First-principles data

Task: estimate the r2SCAN result for (O$_{2}$)_i in low-density a-InGaZnO$_{4}$ (ρ = 5.53 g cm⁻³) (site beside a cavity, triplet O$_{2}$ when q = 0, metal-bonded through only one O, O–Zn bond length 2.38 Å) (remark: a learned potential made the glass; not checked against measurements, and a related check on crystals missed; one site in one model; in a larger cell the conduction band may take its electrons).
Answer: E$_{c}$ − ε(0/1−) 0.28 eV and E$_{c}$ − ε(1−/2−) 0.03 eV

Q: What does HSE06 give for vacant O site in amorphous Ga$_{2}$O$_{3}$ (sample #6, 180 atoms) (remark: a learned potential made the glass; not checked against measurements; the RPA puts such levels lower in energy; corrected for the glass's own relaxation)?
A: The E$_{CBM}$ − ε(+2/0), each charge state in its own ground-state site is 0.21 eV.